Computed values

Crystal & Method & net change in energy since the start [eV] \\
\hline
Si: silicon with 4 C added, structure 6753c7 & PBEsol & -3.35 \\